Calculated properties

At the HSE06 hybrid DFT level, Ag₁₁Mg₁₁Fe₃AlO₃F₃₉ (space group P1) shows a theoretical lowest direct bandgap of 2.39 eV.

According to HSE06 hybrid DFT, LiBrF4 (space group P4/nmm) has a theoretical lowest direct bandgap of 4.94 eV.

At the HSEsol level, Rb2PbCl6 (space group Fm-3m) shows a theoretical lowest direct bandgap of 2.57 eV, a theoretical Eg (with SOC) of 2.57 eV, a volumetric mass density of 3.67 g/cm^3 and an energy relative to competing phases of -42 meV/atom.

According to HSE06 hybrid DFT, BeBH₄ (space group C2/m) has a theoretical lowest direct bandgap of 5.51 eV.

According to HSE06 hybrid DFT, K₂ZnO(O₂) (space group Cmc2₁) has a theoretical lowest direct bandgap of 3.88 eV.

At the HSE06 hybrid DFT level, Lu₂Cr₇N₉ (space group C2/m) shows a theoretical lowest direct bandgap of 2.08 eV, a volumetric mass density of 7.88 g/cm^3 and an energy relative to competing phases of 64 meV/atom.

According to r2SCAN meta-GGA, Hf₃BN₅ (space group Pnma) has a theoretical lowest direct bandgap of 1.73 eV.

According to r2SCAN meta-GGA, Ca₂GaSnN₃ (space group P4/nmm) has a theoretical lowest direct bandgap of 1.41 eV.

According to r2SCAN+rVV10, GaNbSbO₅ (space group C2/c) has a theoretical lowest direct bandgap of 0.88 eV.

At the HSE06 hybrid DFT level, MgC₂ (space group P4₂/mnm) shows a theoretical lowest direct bandgap of 3.94 eV.

At the r2SCAN+U level, marokite (CaMn₂O₄) shows a theoretical lowest direct bandgap of 2.26 eV.

At the HSE06 hybrid DFT level, HfTi₂O₆ (space group C2/m) shows a theoretical lowest direct bandgap of 4.89 eV.